DFT results

ωB97M-V//r²SCAN+rVV10 predicts that the reaction Ru(tmm)(CO)3 → Ru(tmm)(CO)2* + CO (Ru(tmm)(CO)3 = tricarbonyl(trimethylenemethane)ruthenium) at a full inhibitor layer of aniline (bound by aniline + OH* → C6H6N* + H2O; 4.5 per nm²) on amorphous Al2O3 surface bearing 7.2 OH groups per nm² (1.11 nm² supercell) (remark: not checked against measurements; a surface atom is drawn up, over an unknown barrier; from a constrained structure, not a true saddle; one patch of a glass that a learned potential made; the slab has a lower form) has a transition-state energy referenced to the reactants at infinite separation of 5.90 eV, a barrier height measured from the adsorbed state of 6.43 eV and a change in transition-state energy on inhibition, inhibited minus uninhibited, most favourable site on each surface of 5.20 eV. r²SCAN+rVV10 predicts that the reaction Si-CH3 + H2S → Si-SH + CH4 of one molecule with one Si-CH3 bond in organosilicate glass (SiCOH) with two methyl groups to three Si (modelled as Si27C18O45H54) (lowest found in a search over such bonds) (remark: barely checked against measurements; the glass is a bond-switching model; probably about 0.2 eV too low, to judge by coupled cluster on molecules) has a TS energy (relative to the isolated molecule and bare glass) of 1.97 eV.